DFT results

## bixbyite-structure Y2O3(111) fluorinated to 3.1 F per nm², reaction Y(PMe3)* + 3 F* → Y vacancy + YF3(PMe3)(g) at a top Y atom (originally bonded to 3 O and 3 F), lateral cell area of 1.94 nm²
HSE06-D3(BJ)//r²SCAN+rVV10 results
remark: not checked against measurements; a state may be metastable
energy cost of releasing the etch product from the surface into the gas phase: 8.19 eV

## (111)-oriented SrF2 surface, reaction Sr(PEt3)* + 2 F* → Sr vacancy + SrF2(PEt3)(g) at a top Sr atom (originally bonded to 7 F), lateral cell area of 1.29 nm²
HSE06-D3(BJ)//r²SCAN+rVV10 results
remark: not checked against measurements
energy cost of releasing the etch product from the surface into the gas phase: 6.73 eV

## (001)-oriented SnF4 surface, reaction Sn(tfac)3* + F* → Sn vacancy + SnF(tfac)3(g) (tfac = trifluoroacetylacetonate) at a top Sn atom (originally bonded to 6 F), lateral cell area of 1.65 nm²
HSE06-D3(BJ)//r²SCAN+rVV10 results
remark: not checked against measurements; a state may be metastable; crowded by its periodic images
energy cost of releasing the etch product from the surface into the gas phase: 3.07 eV

## six-coordinated surface site of ScF3(100), reaction Sc(CO)2* + 3 F* → Sc vacancy + ScF3(CO)2(g) at a top Sc atom (originally bonded to 6 F), lateral cell area of 1.62 nm²
ωB97M-V//r²SCAN+rVV10 results
remark: not checked against measurements; a state may be metastable; includes a rearrangement of the surface; the vacancy's form may be peculiar to r2SCAN+rVV10
energy cost of releasing the etch product from the surface into the gas phase: 3.58 eV

## CuCl(110), reaction Cu(PEt3)2* + Cl* → Cu vacancy + CuCl(PEt3)2(g) at a top Cu atom (originally bonded to 3 Cl), 1.60 nm² cell
ωB97M-V//r²SCAN+rVV10 results
remark: not checked against measurements; the whole slab distorted, so it may not be the real surface
energy cost of releasing the etch product from the surface into the gas phase: 2.49 eV

## amorphous ZrF4, reaction Zr(acac)4* → Zr vacancy + Zr(acac)4(g) at a top Zr atom (originally bonded to 6 F), 1.39 nm² cell
RPBE//r²SCAN+rVV10 results
remark: not checked against measurements; a state may be metastable; crowded by its periodic images; one site of one small amorphous model
energy cost of releasing the etch product from the surface into the gas phase: -1.56 eV

## clean (0001) face of hexagonal-phase La2O3, reaction La(CH3COO)3* + 3 H* (on O) → La vacancy holding 3 H + La(CH3COO)3(g) at a top La atom (originally bonded to 6 O), lateral cell area of 1.20 nm²
ωB97M-V//r²SCAN+rVV10 results
remark: not checked against measurements; a state may be metastable
energy cost of releasing the etch product from the surface into the gas phase: 5.20 eV

## Cl-terminated (-111) surface of monoclinic HfO2 with 9.2 Cl atoms per nm², reaction Hf(CF3COO)4* → Hf vacancy + Hf(CF3COO)4(g) at a top Hf atom (originally bonded to 4 O and 3 Cl), lateral cell area of 1.31 nm²
RPBE//r²SCAN+rVV10 results
remark: not checked against measurements; includes the strain of a crowded layer; may include a rearrangement of the surface
energy cost of releasing the etch product from the surface into the gas phase: -0.94 eV

## (110) face of alpha-PdCl2, reaction PdBr* + Cl* → Pd vacancy + PdClBr(g) at a top Pd atom (originally bonded to 4 Cl), lateral cell area of 1.55 nm²
rev-vdW-DF2//r²SCAN+rVV10 results
remark: not checked against measurements; another spin state is close in energy
energy cost of releasing the etch product from the surface into the gas phase: 4.59 eV

## (11-20) face of alpha-AlF3, reaction AlI* + 2 F* → Al vacancy + AlF2I(g) at a top Al atom (originally bonded to 5 F), lateral cell area of 1.39 nm²
HSE06-D3(BJ)//r²SCAN+rVV10 results
remark: not checked against measurements
energy cost of releasing the etch product from the surface into the gas phase: 3.94 eV

## F-covered monoclinic HfO2(-111), 18.3 F atoms/nm², reaction Hf(NH2)4* → Hf vacancy + Hf(NH2)4(g) at a top Hf atom (originally bonded to 6 F; already out on the surface, 6.3 Å from its lattice site), reconstructed surface, 1.31 nm² cell
RPBE//r²SCAN+rVV10 results
remark: not checked against measurements; the surface has many rebuilt forms, and lower ones may exist; the surface is metastable, as it has a lower form
energy cost of releasing the etch product from the surface into the gas phase: 1.06 eV

## (111)-oriented CdF2 surface, reaction CdI2* → Cd vacancy + CdI2(g) at a top Cd atom (originally bonded to 7 F), lateral cell area of 1.50 nm²
ωB97M-V//r²SCAN+rVV10 results
remark: not checked against measurements; a state may be metastable
energy cost of releasing the etch product from the surface into the gas phase: 4.39 eV

## InF3(01-12), reaction In(SCH3)2* + F* → In vacancy + InF(SCH3)2(g) at a top In atom (originally bonded to 6 F), 1.17 nm² cell
r²SCAN+rVV10 results
remark: not checked against measurements
energy cost of releasing the etch product from the surface into the gas phase: 4.45 eV

## fluorinated rutile SnO2(110) surface with F coverage of 9.3 nm⁻², reaction Sn(dmae)3* + F* → Sn vacancy + SnF(dmae)3(g) (dmae = 2-dimethylaminoethoxide) at a top Sn atom (originally bonded to 5 O and 1 F), lateral cell area of 1.29 nm²
HSE06-D3(BJ)//r²SCAN+rVV10 results
remark: not checked against measurements; a state may be metastable; crowded by its periodic images; sensitive to the slab's thickness
energy cost of releasing the etch product from the surface into the gas phase: 4.08 eV

## ZnF2(110), reaction Zn(N2H4)* + 2 F* → Zn vacancy + ZnF2(N2H4)(g) at a top Zn atom (originally bonded to 5 F), 1.65 nm² cell
HSE06-D3(BJ)//r²SCAN+rVV10 results
remark: not checked against measurements
energy cost of releasing the etch product from the surface into the gas phase: 4.67 eV

## (111)-oriented BaF2 surface, reaction Ba(C2H5)* + F* → Ba vacancy + BaF(C2H5)(g) at a top Ba atom (originally bonded to 7 F), lateral cell area of 1.48 nm²
r²SCAN+rVV10 results
remark: not checked against measurements
energy cost of releasing the etch product from the surface into the gas phase: 5.66 eV

## (10-14)-oriented MgCl2 surface, reaction Mg(SCH3)* + Cl* → Mg vacancy + MgCl(SCH3)(g) at a top Mg atom (originally bonded to 5 Cl), lateral cell area of 1.56 nm²
rev-vdW-DF2//r²SCAN+rVV10 results
remark: not checked against measurements
energy cost of releasing the etch product from the surface into the gas phase: 3.31 eV

## β-ZrF4(100) slab with one ZrF4 unit added, reaction Zr(NMe2)3* + F* → ZrF(NMe2)3(g) at the added Zr atom (originally bonded to 6 F), lateral cell area of 1.54 nm²
rev-vdW-DF2//r²SCAN+rVV10 results
remark: not checked against measurements
energy cost of releasing the etch product from the surface into the gas phase: 2.58 eV